First-principles data

With DFT-r2SCAN, we obtain for trigonal ZnO [P3m1, trigonal] (at 300 K) a phonon frequency below which 50% of the heat is carried for a grain size of 100 nm of 104 cm^-1 and a phonon frequency below which 90% of the heat is carried for a grain size of 100 nm of 204 cm^-1. Calculations on electron carriers in monoclinic BaLaGaS<sub>4</sub> [P2<sub>1</sub>/m, monoclinic] with r2SCAN with spin–orbit coupling yield a thermoelectric power at 600 K and a carrier density of 1e+18 cm⁻³ of -537 μV/K, a thermoelectric power at 600 K and a carrier density of 1e+19 cm⁻³ of -340 μV/K, a thermoelectric power at 600 K and a carrier density of 1e+20 cm⁻³ of -156 μV/K and a thermoelectric power at 600 K and a carrier density of 1e+21 cm⁻³ of -39 μV/K.